| Crystal | Space group | System | Method | Result |
|---|---|---|---|---|
| kagome SnCo(11-20) | - | - | r²SCAN | electron work function 4.09 eV |
| CaHfO3 (calcium hafnium oxide) | R-3, #148 | (0001)-oriented surface | r²SCAN | surface energy per unit area 0.98 J/m² |
| BiY3O7 | P-1, #2 | - | r²SCAN | surface V_O formation energy 0.75 eV |
| W3Ti2N5 | Cm, #8 | - | r2SCANh | magnetic moment 0.00 μB/atom |